First-principles data

| crystal | system | method | remark | principal ⁷⁵As hyperfine value (smallest in size) [MHz] | principal ⁷⁵As hyperfine value (middle in size) [MHz] | principal ⁷⁵As hyperfine value (largest in size) [MHz] |
|---|---|---|---|---|---|---|
| cubic GaAs | (V_Ga–B_Ga) defect complex, charge -2, spin 1/2, about Cs symmetry, nucleus: As with 4 Ga at 2.45 to 2.48 Å, 3.97 Å from the atom with the most spin, mean of 2 alike | DFT-HSE06 | the isotropic part lacks core polarization; in a test radical the isotropic part was over 25% off the all-electron value | 7.41 | 8.43 | 58.1 |